DFT results

SevenNet-0 (machine-learned potential) predicts that Cu2S2SiTe2Zn (Fmm2) has a Voigt–Reuss–Hill shear modulus of 16.37 GPa, an isotropic Young's modulus in the Voigt–Reuss–Hill (VRH) scheme of 44.79 GPa, a Poisson's ratio ν_H in the Hill approximation of 0.368, a longitudinal wave velocity of the polycrystalline aggregate of 3.975 km/s, a polycrystalline transverse sound velocity of 1.817 km/s and a Debye characteristic temperature from elastic data of 215.6 K.